DFT results

crystal	symmetry	theory	remark	ΔHf [eV/atom]
AuCoS2	R-3m	PBEsol	-	-0.4
CdO₆Sn₂Zn₃	P4mm	rev-vdW-DF2	-	-1.1
Ba₂O₈Ru₃	C2/m	optB88-vdW	doubtful: it includes the strain energy of another functional's geometry	-1.9
GePtZn₂	P6₃/mmc	vdW-DF-C09	doubtful: it includes the strain energy of another functional's geometry	-0.2